We ran r2SCAN on tetragonal Sm2Zr2O5SeS (space group I4mm) and found that its bulk modulus is 128 GPa.